Calculated properties

According to HSE, Zn2P (Fm-3m) has a V/N of 17.7 A^3/atom.
According to HSE, Rb2AuF (R-3m) has a density of 5.031 g/cc, a mean nearest-neighbour distance of 3.071 Å, a lattice parameter a of 4.361 Å, a lattice parameter c of 23.26 Å and a mean F-site bond distance (CN = 6) of 2.948 Å.